Computed values

Calculations on Si: the Si(001) surface with 1 Cl, 2 F and 1 H added, structure 4af4e5 with PBEsol yield an energy relative to the starting structure of -1.39 eV.